r2SCAN predicts that the tetragonal HfNb2N (100) surface in P4/nmm, tetragonal (9.7 Å thick film) has a specific surface energy of 2.41 J/m^2.
r2SCAN predicts that the (100) surface of Cd2SnSiP4 in I-4 (5.8 Å film) has a specific surface energy of 0.79 J/m^2.
r2SCAN gives the tetragonal RuCo2Al3 (110) surface in P4/mmm, tetragonal (8.2 Å thick film) (remark: doubtful: the cells may be in different spin or electronic states, so their differences needn't come from the stated change) a specific surface energy of 2.43 J/m^2.
vdW-DF-C09 gives the tetragonal HfTiMoNi (110) surface in P4mm, tetragonal (4.5 Å thick film) a specific surface energy of 2.53 J/m^2.